With HSE06 ΔSCF on r²SCAN+rVV10 geometries, we obtain for a surface Si atom (bonded to 3 Si, and to Cl of the adsorbate; 0.4 Å below the adsorbate-free surface's top heavy atom; one of 4 alike) beside reacted GeCl4 (split into Cl2Ge (on Si) and 2 × Cl (on Si)) on bare Si(100), with buckled dimers (p(2×2)) (coverage 0.85 per nm²) (remark: its lab check passed, but had no case like this; other products may be lower) a Si 2p3/2 binding energy (referenced to the vacuum level of the adsorbate-free surface, calibrated to one measured line) of 105.13 eV and a Si 2p3/2 CLS relative to the substrate component of 0.84 eV.